We ran r2SCAN+rVV10 on a rocksalt SrO/BaO (110) superlattice (repeating sequence of 2 then 2 cation planes, unstressed cell) (remark: not checked against measurements) and found that its energy relative to 0.5 rock-salt SrO + 0.5 rock-salt BaO is 44.4 meV per formula unit.